DFT results

When rhombohedral Mn2Co4GaP (#166) is calculated with r2SCAN, the density is 8.36 g/cm³, the energy above competing phases is 22 meV/atom, the cohesive energy is 4.28 eV/atom and the states at Fermi level is 0.33 per eV per atom. When IrPtB2 (P-6m2) is calculated with r2SCAN, the formation energy is -0.11 eV/atom. We ran DD-r2SCANH with spin-orbit coupling on tetragonal NaRaSF (#129) and found that its calculated band gap is 5.16 eV. We ran r2SCAN on tetragonal ordered Be3As1.5P0.5 (#137) and found that its formation energy is -0.21 eV/atom. We ran r2SCAN+U+rVV10 on tetragonal CuVOF5 (#75) and found that its density is 3.57 g/cm³ and its energy above competing phases is 6 meV/atom. When rhombohedral CuCoF6 (#148) is calculated with HSE06, the volume is 10.9 Å³/atom. When Cs4Al6O11 (C2/m) is calculated with r2SCAN, the net magnetic moment is 0.00 μB/atom. When rhombohedral CdSc2HfO6 (#146) is calculated with r2SCAN, the density is 6.44 g/cm³, the energy above competing phases is 34 meV/atom and the cohesive energy is 6.54 eV/atom. When orthorhombic NiCrOs2O8 (#65) is calculated with r2SCAN, the volume is 10.2 Å³/atom. When hexagonal KAg3BaS3 (#188) is calculated with HSE06, the calculated least direct gap is 2.78 eV. We ran HSE06 on monoclinic silicon telluride (#12) and found that its calculated least direct gap is 2.02 eV. Measurements on Si2Te3 (hexagonal, P-31c) find a band gap of 1.89 eV. We ran r2SCAN on cubic ScVAl4 (#216) (spin-paired calculation) and found that its volume is 16.2 Å³/atom.